r²SCAN-L predicts that monoclinic indium gallium aluminum arsenide InGaAl4As6 [#8] (remark: doubtful: it includes the strain energy of another functional's geometry) has an energy of mixing from InAl2As3 and GaAl2As3 in the Imm2 structure of 3.662 meV/atom.